{"compound": "LuYCs2S4", "space_group": "P-3m1", "method": "PET-MAD-S 1.6+D3(BJ) (machine-learned potential)", "C44 [GPa]": 28.10, "νH": 0.240, "longitudinal sound velocity vl (polycrystalline) [km s⁻¹]": 4.221, "polycrystalline transverse sound velocity [km s⁻¹]": 2.467, "Debye temperature derived from elastic moduli [K]": 268.8}
{"compound": "VCu3", "space_group": "Pm-3m", "method": "HSE06", "C44 [GPa]": 61.09, "largest atomic spin magnetic moment [μB]": 2.766, "νH": 0.323, "longitudinal sound velocity vl (polycrystalline) [km s⁻¹]": 4.799, "polycrystalline transverse sound velocity [km s⁻¹]": 2.455, "Debye temperature derived from elastic moduli [K]": 345.7}
{"compound": "AlMoNbTi", "space_group": "P4mm", "method": "SevenNet-0 (machine-learned potential)", "C44 [GPa]": 43.67, "νH": 0.423, "longitudinal sound velocity vl (polycrystalline) [km s⁻¹]": 5.361, "polycrystalline transverse sound velocity [km s⁻¹]": 1.953, "Debye temperature derived from elastic moduli [K]": 259.4}
{"compound": "W3Mo3SnGe", "space_group": "R3", "method": "PET-MAD-S 1.6 (machine-learned potential)", "C44 [GPa]": 138.9, "νH": 0.266, "longitudinal sound velocity vl (polycrystalline) [km s⁻¹]": 5.341, "polycrystalline transverse sound velocity [km s⁻¹]": 3.016, "Debye temperature derived from elastic moduli [K]": 397.3}
{"compound": "CuNiRhTa", "space_group": "I-4m2", "method": "MACE-MPA-0 (machine-learned potential)", "C44 [GPa]": 121.8, "νH": 0.318, "longitudinal sound velocity vl (polycrystalline) [km s⁻¹]": 5.350, "polycrystalline transverse sound velocity [km s⁻¹]": 2.766, "Debye temperature derived from elastic moduli [K]": 385.4}
{"compound": "WTiK2N4", "space_group": "I-4", "method": "MACE-MPA-0 (machine-learned potential)", "C44 [GPa]": 18.40, "νH": 0.318, "longitudinal sound velocity vl (polycrystalline) [km s⁻¹]": 4.118, "polycrystalline transverse sound velocity [km s⁻¹]": 2.129, "Debye temperature derived from elastic moduli [K]": 270.8}
{"compound": "InVHfC", "space_group": "P-3m1", "method": "PET-OMAD-S (machine-learned potential)", "C44 [GPa]": 82.48, "νH": 0.243, "longitudinal sound velocity vl (polycrystalline) [km s⁻¹]": 4.982, "polycrystalline transverse sound velocity [km s⁻¹]": 2.904, "Debye temperature derived from elastic moduli [K]": 387.6}
{"compound": "VZrTa4N6", "space_group": "P-6", "method": "MACE-MPA-0 (machine-learned potential)", "C44 [GPa]": 86.28, "νH": 0.349, "longitudinal sound velocity vl (polycrystalline) [km s⁻¹]": 5.379, "polycrystalline transverse sound velocity [km s⁻¹]": 2.588, "Debye temperature derived from elastic moduli [K]": 387.6}
{"compound": "Al3Cu2Sc", "space_group": "P6/mmm", "method": "PET-OMat-S (machine-learned potential)", "C44 [GPa]": 72.00, "νH": 0.221, "longitudinal sound velocity vl (polycrystalline) [km s⁻¹]": 6.528, "polycrystalline transverse sound velocity [km s⁻¹]": 3.905, "Debye temperature derived from elastic moduli [K]": 511.2}
{"compound": "AuNi5", "space_group": "P4/mmm", "method": "MACE-MPA-0 (machine-learned potential)", "C44 [GPa]": 97.64, "νH": 0.338, "longitudinal sound velocity vl (polycrystalline) [km s⁻¹]": 5.035, "polycrystalline transverse sound velocity [km s⁻¹]": 2.491, "Debye temperature derived from elastic moduli [K]": 361.1}
{"compound": "V2CGe", "space_group": "R3m", "method": "SevenNet-0 (machine-learned potential)", "C44 [GPa]": 60.60, "νH": 0.387, "longitudinal sound velocity vl (polycrystalline) [km s⁻¹]": 6.163, "polycrystalline transverse sound velocity [km s⁻¹]": 2.648, "Debye temperature derived from elastic moduli [K]": 389.3}
{"compound": "KBa2O6At", "space_group": "R-3", "method": "HISS", "C44 [GPa]": 2.91}